DFT results

## monoclinic Ag2H2OFI in P2_1, No. 4, substitutional chlorine impurity at the fluorine site (Cl_F), 1 out of 4
DFT-r2SCAN results
calculated widest gap near the Fermi level: 1.863 eV
calculated gap between filled and empty levels: 1.863 eV

## orthorhombic Cu2AgAu in Pmmm, No. 47, neutral silver on the copper site (Ag_Cu), 32-atom supercell
DFT-HSE06 results
density of states within about 0.4 eV of the Fermi level: 0.220 states/eV per atom

## LuPb2 in I4/mmm, (001) surface, 11.0 Å film
DFT-r2SCAN results
mean distance to the nearest neighbour: 3.260 Å
distance between the film's outermost nuclei: 9.751 Å
shortest distance between two atoms: 3.259 Å

## NiFe in I41/amd, (001) surface, 12.4 Å film
DFT-HSE06 results
net magnetic moment: 2.04 μB/atom

## tetragonal Sn3AuPt4La2 in P-4m2, No. 115, neutral missing platinum atom (v_Pt) (site 1 of 3), 30-atom supercell
DFT-r2SCAN results
density of states within about 0.4 eV of the Fermi level: 0.523 states/eV per atom

## MnNiSn in P63/mmc
DFT-HSE06 results
density of states within about 0.2 eV of the Fermi level: 0.273 states/eV per atom
spin polarisation near the Fermi level: -4.40 %
largest spin moment on one atom: 4.238 μB

## monoclinic Ag3TeS3 in P2_1/m, No. 11, neutral missing sulfur atom (v_S) (site 1 of 3), 28-atom supercell
mBEEF results
density of states within about 0.4 eV of the Fermi level: 0.287 states/eV per atom

## orthorhombic Ti4La3SrO12 in Pmm2, No. 25
r2SCAN+SOC results
density of states within about 0.4 eV of the Fermi level: 0.383 states/eV per atom

## W6PCl17 in Imm2, neutral W vacancy (8-fold site), 24-atom cell, from the pure elements
SevenNet-l3i5 (machine-learned potential) results
remark: doubtful: it includes the strain energy of another functional's geometry
formation energy: 1.84 eV

## Ir4Bi4TeS3 in R3
DFT-PBEsol results
formation energy: -0.25 eV/atom

## stannite Cu2ZnGeSe4 in I-42m, Sn substituting for Zn, 1 in 4
DFT-r2SCAN results
substitution energy: 2.00 eV

## tetragonal AlGa2 in P4/mmm, No. 123, substitutional cadmium impurity at the gallium site (Cd_Ga), 1 out of 36
DFT-HSE06 results
density of states within about 0.4 eV of the Fermi level: 0.348 states/eV per atom

## trigonal PtPd3Co8Ni4 in P3m1, No. 156
DFT-PBEsol results
density: 10.83 g/cm³
mean distance to the nearest neighbour: 2.449 Å
lattice constant a: 5.140 Å
lattice constant c: 8.184 Å
mean distance from Pd to its 12 nearest neighbours: 2.607 Å
mean distance from Pt to its 12 nearest neighbours: 2.604 Å

## HfTiAl4 in F-43m
AM05 results
density of states within about 0.4 eV of the Fermi level: 0.441 states/eV per atom

## monoclinic ordered Rb0.5K0.5N2 (010) surface in C2/m, No. 12, d_slab = 6.7 Å
DFT-HSE06 results
calculated band gap: 0.00 eV

## orthorhombic scandium(III) sulfide (Sc2S3) in Fddd, No. 70, (001) slab, d_slab = 10.9 Å
DFT-HSE06 results
electron affinity: 3.71 eV

## Ruddlesden-Popper barium orthostannate, substitutional palladium impurity at the tin site (Pd_Sn), 1 out of 5
DFT-HSE06 results
calculated widest gap near the Fermi level: 3.269 eV
calculated gap between filled and empty levels: 3.269 eV

## orthorhombic CN (010) surface in Pnnm, No. 58, d_slab = 15.8 Å
DFT-HSE06 results
calculated band gap: 0.00 eV

## orthorhombic Ta2ZrC in Cmmm, No. 65
r2SCAN+rVV10 results
density of states within about 0.2 eV of the Fermi level: 0.516 states/eV per atom
mean Fermi velocity: 4.144 10⁵ m/s

## orthorhombic Ti2HfSe in Cmcm, No. 63
r2SCAN+SOC results
remark: doubtful: it includes the strain energy of another functional's geometry
formation energy: -0.74 eV/atom

## monoclinic CaK2Br4 in C2/m, No. 12
DFT-PBEsol results
formation energy: -2.01 eV/atom

## SnHfS4, substitutional phosphorus impurity at the sulfur site (P_S) (next to 1 Hf and 2 Sn) in a sheet, x_P = 6.25%
HISS results
calculated widest gap near the Fermi level: 1.866 eV
calculated gap between filled and empty levels: 1.866 eV
net spin moment of the cell: 1 μB
largest spin moment on one atom: 0.530 μB

## Pt4Ta3, film, in (110) orientation,, thickness ≈ 7 Å
DFT-PBEsol results
work function: 4.83 eV

## pyrite-type zinc peroxide (001) surface, d_slab = 7.3 Å
TM results
electron affinity: 3.08 eV